Computed values

Within HISS+SOC, HgP₂(112̄0) surface (space group Cm) (6.7 Å thick layer) (remark: doubtful: it includes the strain energy of another functional's geometry) is found to have a γ_surf of 0.32 J m-2.

HgTl₂Br₄(001) surface (space group C2/m) (14.8 Å thick layer) was studied in BEEF-vdW, where its calculated bandgap energy equals 2.27 eV.

Within r2SCAN meta-GGA, AuNi₂Zr₂(101) surface (space group P4/mbm) (10.4 Å thick layer) is found to have an average nearest-neighbor distance of 2.533 angstrom, a film thickness t from the outermost nuclear positions of 9.656 angstrom and a minimum nearest-neighbour distance of 2.398 angstrom.

Within HSE06 hybrid DFT, a slab cut parallel to the (110) plane of ordered SrMg₀.₅Zn₀.₅ (ca. 14 Å thick, in the ordered crystal's own setting, outermost Zn sites occupied by Cd) is found to have a work function of 2.77 eV.

Within DFT (PBEsol), AgGaSeSO8 (space group Cm) (remark: doubtful: the cell is unstable against strain in DFT) is found to have a polycrystalline shear modulus in the Voigt-Reuss-Hill approximation of 20.77 GPa, a polycrystalline Young's modulus (Hill) of 53.97 GPa, a polycrystalline Poisson's ratio ν (Hill average) of 0.299, a longitudinal wave velocity of the polycrystalline aggregate of 4.032 km/s, a transverse acoustic velocity vT in polycrystalline form of 2.158 km/s and a Debye temperature from elastic constants of 305.8 K.

Within r2SCAN meta-GGA, the (001) surface of CrSbS3 (space group Pnma) (18.8 Å film) is found to have an E_vac − E_CBM of 4.30 eV.

Zn₈Ag₂Ir(010) surface (space group Immm) (10.1 Å thick layer) was studied in r2SCAN meta-GGA (remark: doubtful), where its electronic density of states near the Fermi level (within about 0.2 eV) equals 0.298 states/eV per atom.

Within mBEEF, ZnNi₂Sc₂(010) surface (space group Immm) (10.2 Å thick layer) (remark: doubtful: it includes the strain energy of another functional's geometry) is found to have a γ_surf of 1.71 J m-2.

BiBaS₂F(100) surface (space group P4/nmm) (10.5 Å thick layer) was studied in r2SCAN+SOC, where its calculated bandgap energy equals 0.00 eV.

Neutral V_Ba (4-fold site) in In₄Mg₄Ba₅ (space group P1̄) (supercell of 26 atoms) was studied in DFT (PBEsol), where its electronic density of states near the Fermi level (within about 0.4 eV) equals 0.807 states/eV per atom.

Within r2SCAN+rVV10, Ni₆Pt₂Fe(001) surface (space group C2/m) (14.4 Å thick layer) is found to have a net spin moment of 0.94 Bohr magnetons per atom.

Within DFT (PBEsol), a neutral Ru vacancy (site 1 of 3) in Ru3IrCu2Al6 (space group P4mm) (48-atom cell, from the pure elements) is found to have a formation enthalpy of 1.40 eV.